CH2CH(CH)O adsorbate on Mo(321) / r²SCAN+rVV10//rev-vdW-DF2 (remark: the same calculation in rev-vdW-DF2 missed its lab check) / formation energy relative to CH4(g), H2O(g) and H2(g) 1.56 eV
TiCl4 [P21/c] / rev-vdW-DF2 (remark: has imaginary modes) / shortest Cl-Ti interatomic distance 2.180 Å
aqueous half-reaction [MoOF3(OH)(H2O)] + e⁻ ⇌ [MoOF3(OH)(H2O)]⁻ / ωB97M-V/SMD//B3LYP-D4 with no outer waters and a literature proton hydration energy (remark: this method missed its lab check; the method's mean absolute error on like measurements is 0.49 V) / standard electrode potential vs SHE 0.89 V
amorphous Ga2O3 (a-Ga2O3), O atom (bonded to 3 Ga; to 4 Ga without the defect; 3.02 Å from the defect) at interstitial H (charge -1; as a hydroxyl; nearest metals Ga at 2.6 Å, Ga at 2.6 Å, Ga at 2.8 Å, Ga at 2.8 Å and Ga at 2.9 Å) / DFT-r2SCAN (remark: such values missed their lab check; a learned potential made the glass; metals trap two of the electrons, and in HSE06 such forms are almost never as stable as charge +1) / oxygen-17 quadrupolar coupling C_Q -3.41 MHz / asymmetry parameter η of the electric field gradient tensor 0.76
bare monoclinic HfO2(-111), ordered monolayer of the thiol C12H26S (R-SH → RS* + H*, R = dodecyl, H* on a surface anion), 2.29 molecules per nm², 1 per cell / rev-vdW-DF2 (remark: not checked against measurements) / grafting energy per molecule from the vapour onto the ungrafted surface (favourable when negative) -2.48 eV / area-normalised energy of reaction between the uncoated substrate and the vapour (negative when exothermic) -5.7 eV/nm²
α-aluminium oxide, C interstitial, charge +2, atom: Al with 5 O at 1.84 to 2.04 Å and 1 C at 1.98 Å, 2.0 Å from the defect / HSE06 ΔSCF on r²SCAN geometries (remark: such values missed their lab check, which had only other elements; metastable, as the same atoms form a lower defect) / Al 2p BE shift vs. pristine crystal 0.34 eV
InGaZnO4 quenched into the amorphous state at 3 K ps⁻¹, Ga atom (bonded to 4 O at 1.80 to 1.92 Å), quenched sample no. 7, free of defects / DFT-r2SCAN (remark: such values missed their lab check; a learned potential made the glass) / C_Q(⁷¹Ga) 20.3 MHz / asymmetry parameter η of the electric field gradient tensor 0.56
zinc-blende AlAs [F-43m], La on Al's site, neutral, 1e20 defects/cm³ / PBEsol (partly with r²SCAN force constants) + T-matrix and Boltzmann transport (remark: the same calculation in r2SCAN missed its lab check; from a small supercell, whose images affect the defect strongly) / lattice thermal conductivity reduction at room temperature 70 % / increase in thermal resistivity at room temperature 33 m K/kW
an isolated pair of neutral Fe and Ni atoms, lowest electronic state found, classical scattering by the repulsive part of the potential, by centre-of-mass energy / scalar-relativistic CCSD(T) (remark: not checked against measurements; less sure, as one determinant describes the pair poorly) / diffusion cross section at 100 eV 3.10 Å² / diffusion cross section at 300 eV 1.93 Å² / diffusion cross section at 1000 eV 1.05 Å² / diffusion cross section at 3000 eV 0.558 Å²
Ru(0001)/a-SiO2/Ru(0001) MIM structure with 1.1 added oxygen atoms per nm², Si atom (bonded to 4 O at 1.61 to 1.65 Å; 2.7 Å into the amorphous SiO2 from the electrode's outer plane) in a stack / r²SCAN ΔSCF (remark: atoms' shifts narrowly missed their lab check; one small model of the interface; the oxide's binding energies are probably too high) / Si 2p XPS peak position in binding energy (E_F = 0, calibrated to one measured peak) 102.02 eV
complex between the products Rh(NH2NH)F5 and HF of the gas-phase RhF6 + N2H4 protolysis, multiplicity = 4 / PBE0-D3(BJ)//ωB97X-D3(BJ) (remark: not checked against measurements) / H − H(separated reactants) at 298 K -338.5 kJ mol⁻¹
an isolated pair of neutral B and Ca atoms, lowest electronic state found, relative to the separate atoms / scalar-relativistic LDA (remark: not checked against measurements) / interaction potential at an internuclear distance of 1.4 Å 4.308 eV / interaction potential at an internuclear distance of 1.5 Å 2.745 eV / interaction potential at an internuclear distance of 1.6 Å 1.601 eV / interaction potential at an internuclear distance of 1.8 Å -0.271 eV / interaction potential at an internuclear distance of 2 Å -1.332 eV / interaction potential at an internuclear distance of 2.2 Å -1.695 eV
gas-phase dissociative electron attachment e⁻ + PMe2(OtBu) → PMe2⁻ + OtBu / PBE0-D3(BJ)//ωB97X-D3(BJ) (remark: not checked against measurements) / thermochemical threshold E_th(0 K) 2.99 eV
bare (101) surface of anatase TiO2, ordered monolayer of the sulfonic acid C6H6O3S (R-SO3H → RSO3* + H*, R = phenyl, H* on a surface anion), 2.58 molecules/nm², 1 per cell / rev-vdW-DF2 / mean number of adsorbate–substrate bonds 2 per molecule / average distance from the adsorbate's O to the surface Ti atoms it is bonded to 2.13 Å
(113)/[1-10] STGB in C11b MoSi2 / LAK + Landauer transport (remark: the same calculation in r2SCAN missed its lab check on pure metals' clean boundaries; sensitive to the cell, as the crystal has few channels; may not be converged) / areal resistance 22.7 fΩ m² / mean electron reflection probability 73.0 % / Landauer G/A 0.03217 ×10¹⁵ S/m²
amorphous multicomponent oxide with In, Ga and Zn cations in a mole ratio of 2:1:2, In atom (bonded to 5 O at 2.05 to 2.26 Å), quenched sample no. 1, free of defects / r²SCAN with semicore states (remark: such values missed their lab check, which had only other elements; a learned potential made the glass) / ¹¹⁵In quadrupole coupling C_Q (eQV_zz/h) -268 MHz
polar orthorhombic (Pca21) Hf0.5Zr0.5O2 with Sc on 6.25% of the cation sites and compensating vacancies on 1.56% of the O sites, polar-phase (111) in-plane lattice, ε_∥ = +2%, this phase in its lowest-energy epitaxial orientation, single quasirandom Hf15Zr15Sc2O63 supercell / DFT-PBEsol (remark: not checked against measurements) / smallest of the three pseudocubic lattice parameters 5.071 Å / length of the middle pseudocubic axis 5.104 Å / longest pseudocubic lattice parameter 5.275 Å
β-Si3N4(0001) with 6.0 OH and 6.0 NH per nm², ethanol adsorbed, 1.50 nm² cell / r²SCAN+rVV10 (remark: not checked against measurements; the slab has a lower form) / adsorption energy for molecular (undissociated) adsorption, negative if favorable -0.79 eV
the gas-phase reaction NbCl4(NHtBu) → NbCl4 + NHtBu / a collision-limit estimate on CCSD(T)//PBE0-D3(BJ) (remark: not checked against measurements) / upper-limit estimate of log10(k_∞ / s⁻¹) at T = 200 °C -9.6 / upper-limit estimate of log10(k_∞ / s⁻¹) at T = 300 °C -4.4 / upper-limit estimate of log10(k_∞ / s⁻¹) at T = 400 °C -0.8
elemental silicon, Mg on a lattice site, defect charge -2, concentration 1e20 cm⁻³, carrier-phonon scattering not included / HSE06 (partly with r²SCAN force constants) + T-matrix and Boltzmann transport (remark: the same calculation in r2SCAN missed its lab check on dopants that give free carriers) / mean phonon scattering rate at 1 THz due solely to defect-induced IFC changes 0.18 ns⁻¹ / mean phonon scattering rate at 1.5 THz due solely to defect-induced IFC changes 0.99 ns⁻¹ / mean phonon scattering rate at 2 THz due solely to defect-induced IFC changes 3.8 ns⁻¹ / mean phonon scattering rate at 3 THz due solely to defect-induced IFC changes 230 ns⁻¹ / mean phonon scattering rate at 4 THz due solely to defect-induced IFC changes 200 ns⁻¹ / mean phonon scattering rate at 6 THz due solely to defect-induced IFC changes 110 ns⁻¹
gaseous CNMe, name: methyl isocyanide / ωB97M-V//ωB97X-D3(BJ) / energy of the optimised cation relative to the vertically ionised molecule -0.08 eV
carbon [No. 227], Ge_C at the (111) intrinsic stacking fault, q = 0 / r²SCAN (VASP) (remark: not checked against measurements) / segregation energy at the site closest to the fault plane (negative = bound) -0.506 eV / Δγ per 1% of sites (dilute random solution estimate) -16.7 mJ/m²
hafnon (hafnium orthosilicate), pair made of an O monovacancy and P substituting for Si, most favourable atomic arrangement for each defect charge / DD-r²SCAN (remark: not checked against measurements) / (-/3-) level relative to the valence band maximum 6.72 eV / pressure derivative of the (-1/-3) level position above the valence-band maximum 24 meV/GPa / d[E_C − ε(-1/-3)]/dP 1 meV/GPa
bare RuAl(110), surface Ru atom (bonded to 6 Al and 4 Ru, and to F of the adsorbate; level with the adsorbate-free surface's top heavy atom) beside adsorbed atomic F, coverage 1.00 per nm² / r²SCAN ΔSCF on r²SCAN+rVV10 geometries (remark: its lab check passed, but had no case like this; its calibration, in a metal, may not carry over) / BE(Ru 3d5/2) relative to the Fermi edge with single-line experimental calibration 278.52 eV
clean (0001) facet of Ru, reaction HfCpCl3 → C5H4Cl3Hf* + H* (by C-H scission; HfCpCl3 = trichloro(cyclopentadienyl)hafnium) at a full inhibitor layer of acetic acid (bound by AcOH → C2H3O2* + ½ H2; 7.6 per nm²), less one molecule per cell,, cell footprint 1.57 nm² / r²SCAN+rVV10 (remark: not checked against measurements) / transition-state level, with the zero of energy at the separated reactants 1.02 eV / activation barrier relative to the adsorbed state 1.46 eV / ΔE_TS, inhibited minus uninhibited surface, each at its best site 3.53 eV / energy of the adsorbed products relative to the separated reactants 0.73 eV
a free-standing (001) film of 6 cation layers cut from monoclinic (P21/c) ZrO2, at +3% biaxial strain, bare / r²SCAN+rVV10 (remark: not checked against measurements) / mean interplanar spacing of cation planes 1 and 2 over both film surfaces, indexed from each surface inwards 2.668 Å / mean interplanar spacing of cation planes 2 and 3 over both film surfaces, indexed from each surface inwards 2.600 Å / mean interplanar spacing of cation planes 3 and 4 over both film surfaces, indexed from each surface inwards 2.601 Å
aqueous cleavage of the Si-O bond of Si(OH)3-OH by H2O2 (keeping its O-O bond), 1 M etchant, 3 more waters treated explicitly, associative channel / ωB97M-V/SMD//B3LYP-D4 (remark: this method missed its lab check; in ωB97M-V/SMD it lies below a neighboring minimum, so is no barrier from that side) / ΔG‡(TS1) vs. separated reactants (Si–O formation + H transfer, 25 °C) 72.9 kJ mol⁻¹ / Gibbs free energy of the second transition state (H transfer) relative to the separated reactants at 25 °C 72.4 kJ mol⁻¹
anatase TiO2/GeO2 (100) superlattice, sublayers of 1 and 1 cation planes, respectively, stress-free P21/m structure / r²SCAN+rVV10 (remark: not checked against measurements) / ECN of Ti 5.9 / largest Ti displacement magnitude u_max from ideal positions 0.04 Å / largest O displacement magnitude u_max from ideal positions 0.15 Å
GaN(0001) (initially 0.75 ML OH + 0.25 ML H2O filling the Ga top sites) with 2.9 Cl atoms per nm² in place of OH, reaction OH(surface) + 1/2 Cl2(g) → Cl(surface) + 1/2 O2(g) + 1/2 H2(g), simulation cell with a 1.05 nm² cross-section parallel to the surface / HSE06//r²SCAN+rVV10 (remark: not checked against measurements; the polar slab has an unscreened field; the starting surface has a lower form) / ΔE_r averaged over coverage from 0 to this value 1.10 eV
gaseous CF3C≡CH, name: 3,3,3-trifluoropropyne / B2GP-PLYP-D3(BJ)//ωB97X-D3(BJ) (remark: the ion is at best metastable) / EA (adiabatic) -0.17 eV
interstitial N in a stack of monoclinic HfO2(010) between W(110) electrodes with 5.6 more O per nm², d = 1.7 Å from the electrode's outermost plane, interface 1, 9.4×10¹³ cm^-2 / LAK (remark: one site in one model; the defect moves or rebonds away from this site; only its sign was checked against measurements) / change in n-type Schottky barrier height, ΔSBH_n (positive with rising EWF) 0.10 eV
B in place of one Ti atom 1.0 Å below the Si-terminated C54-TiSi2(111) surface, axes a < b < c, B relaxes off the site / BEEF-vdW on rescaled rev-vdW-DF2 geometries (remark: the same calculation in rev-vdW-DF2 missed its lab check on pure metals; the clean surface is partly reconstructed; a host atom moved far off its site) / formation energy of substitutional B at the Ti site relative to BH3(g) − 3/2 H2(g) and Ti(s) 2.09 eV